Computed values

Compound & Space group & expt. & Theory & Result \\
\hline
magnesium selenide (MgSe) & Pmmn & MgSe (rocksalt, Fm-3m): formation enthalpy = -272.3 kJ/mol (298 K) & r2SCAN+rVV10 & formation energy per atom -1.4 eV atom⁻¹ \\
anti-K2NiF4-type K$_{4}$OBr$_{2}$ & - & - & r2SCAN+rVV10 & K–O nearest-neighbor distance 2.54 Å; K–Br nearest-neighbor distance 3.29 Å \\
Cd3PI2Br & Pm & - & r2SCAN+rVV10 & m$_{h}$* (∥ b) 0.23 m_e; m*$_{h}$,∥c 1.9 m_e; m*$_{h}$,a 4.2 m_e \\
C13H9N3O2 & P21 & - & r2SCAN+rVV10 & DOS effective mass m$_{d}$* of the conduction band 11 m_e; effective DOS N$_{c}$ (T = 300 K) 9.3e+20 cm⁻³; energy separation to the next conduction band 0.00 eV; hole eff. mass 2.1 m_e; hole density-of-states effective mass 2.0 m_e; VB effective density of states at 300 K 7.3e+19 cm⁻³ \\
NaMnPuBr$_{6}$ & P$\bar{3}$1c & - & r2SCAN+U+rVV10 & E(VB) − E(VB−1) in the spin channel of the valence-band maximum 0.06 eV; separation of the valence-band edges of the two spin channels 0.05 eV \\
Ba$_{2}$ScNbS$_{6}$ & R$\bar{3}$m & - & r2SCAN & ab-plane hole mass 0.62 m_e; m*$_{h}$,∥c 1.5 m_e \\
InGa$_{5}$Sn & P4/mmm & - & r2SCAN & mean In Bader volume 20.9 Å3; mean Ga Bader volume 20.1 Å3; mean Sn Bader volume 28.1 Å3 \\
Ba$_{2}$PdCuP$_{2}$ & P$\bar{6}$m2 & - & r2SCAN & K$_{0}$ 68 GPa \\